Calculated properties

At the DD-RSH-CAM level, interstitial Mg in alpha-GeTe (space group R3m) shows a nearest-neighbour Mg–Te distance, charge state +2 of 2.77 Å.